DFT results

compound & space group & theory & theoretical bandgap energy [eV] & expt. \\
\hline
TlCuO & C2/c & r²SCAN+U & 1.2 & - \\
WC-type ZrS & P$\bar{6}$m2 & r²SCAN+rVV10 & 0.0 & ZrS (NaCl type, Fm-3m): band gap 0 eV (a metal, no gap) \\
Ag$_6$ZnBe$_2$Si$_3$Se$_{12}$ & I$\bar{4}$ & DFT-r2SCAN & 1.7 & - \\
ordered Sr$_{0.5}$Ca$_{0.5}$O & P4/mmm & DFT-HSE06 & 4.9 & - \\